Computed values

Q: What does rev-vdW-DF2 give for MeCp adsorbed on Pt(111)?
A: The shortest C-Pt distance (adsorbate C, surface Pt) is 2.10 angstrom and the length of the longest C-C bond within the adsorbed species is 1.50 angstrom.